Within r2SCAN+D3(BJ), a sheet of Sb2S2Te (R3m) (1 layer) is found to have a cleavage energy of 0.37 J/m2. A free-standing 2D crystal of HfSbSe4 (#12) (1 layer) was studied in rVV10, where its cleavage energy equals 0.39 J/m2.